Computed values

r2SCAN run on tetragonal CaLaSn6 (P4/mmm) finished: Bader volume averaged over Ca sites = 14.4 Å3, Bader volume averaged over La sites = 23.1 Å3, Bader volume averaged over Sn sites = 29.9 Å3
r2SCAN run on tetragonal PdPt2Al2 (P4/mbm) finished: Bader volume averaged over Pd sites = 17.5 Å3, Bader volume averaged over Pt sites = 23.5 Å3, Bader volume averaged over Al sites = 5.2 Å3
r2SCAN run on tetragonal Pd8Se (I4/mmm) finished: Bader volume averaged over Pd sites = 15.0 Å3, Bader volume averaged over Se sites = 16.3 Å3
r2SCAN run on rhombohedral Sr3Th3PuN8 (R-3m) finished: Bader volume averaged over Sr sites = 18.4 Å3, Bader volume averaged over Th sites = 20.1 Å3, Bader volume averaged over Pu sites = 15.0 Å3, Bader volume averaged over N sites = 18.4 Å3
r2SCAN run on rhombohedral MoGa5 (R-3c) finished: Bader volume averaged over Mo sites = 17.2 Å3, Bader volume averaged over Ga sites = 15.5 Å3
r2SCAN+rVV10 run on monoclinic K2CuHCl6 (P2_1/c) finished: Bader volume averaged over K sites = 21.6 Å3, Bader volume averaged over Cu sites = 12.0 Å3, Bader volume averaged over H sites = 2.6 Å3, Bader volume averaged over Cl sites = 30.3 Å3
r2SCAN run on cubic MgAgZn4 (F-43m) finished: Bader volume averaged over Mg sites = 6.3 Å3, Bader volume averaged over Ag sites = 21.2 Å3, Bader volume averaged over Zn sites = 16.2 Å3
r2SCAN run on cubic NaSr2TcH6 (Fm-3m) finished: Bader volume averaged over Na sites = 8.2 Å3, Bader volume averaged over Sr sites = 18.8 Å3, Bader volume averaged over Tc sites = 18.7 Å3, Bader volume averaged over H sites = 9.3 Å3
r2SCAN run on tetragonal Sr2Ga5Ge3 (P-4m2) finished: Bader volume averaged over Sr sites = 19.8 Å3, Bader volume averaged over Ga sites = 21.5 Å3, Bader volume averaged over Ge sites = 23.4 Å3
r2SCAN run on MnRh5Ga4 (P4/mmm) finished: Bader volume averaged over Mn sites = 10.5 Å3, Bader volume averaged over Rh sites = 16.5 Å3, Bader volume averaged over Ga sites = 10.8 Å3
r2SCAN run on trigonal Na2SeF6 (P-31m) finished: Bader volume averaged over Na sites = 8.1 Å3, Bader volume averaged over Se sites = 9.5 Å3, Bader volume averaged over F sites = 15.6 Å3
r2SCAN run on orthorhombic NaAm(CO3)2 (Pmc2_1) finished: Bader volume averaged over Na sites = 7.9 Å3, Bader volume averaged over Am sites = 17.0 Å3, Bader volume averaged over C sites = 3.3 Å3, Bader volume averaged over O sites = 14.0 Å3
r2SCAN+rVV10 run on Tl2Sr3I8 (C2/m) finished: Bader volume averaged over Tl sites = 34.7 Å3, Bader volume averaged over Sr sites = 20.4 Å3, Bader volume averaged over I sites = 56.2 Å3
r2SCAN+rVV10 run on triclinic C16H24Mn2N2O10 (P-1) finished: Bader volume averaged over N sites = 10.9 Å3, Bader volume averaged over H sites = 6.1 Å3, Bader volume averaged over Mn sites = 10.6 Å3, Bader volume averaged over C sites = 7.2 Å3, Bader volume averaged over O sites = 16.0 Å3
r2SCAN run on hexagonal YNi2Al (P6_3/mmc) finished: Bader volume averaged over Y sites = 15.5 Å3, Bader volume averaged over Ni sites = 20.5 Å3, Bader volume averaged over Al sites = 9.6 Å3
r2SCAN run on orthorhombic TiSi2O6 (Pbca) finished: Bader volume averaged over Ti sites = 7.0 Å3, Bader volume averaged over Si sites = 2.7 Å3, Bader volume averaged over O sites = 15.2 Å3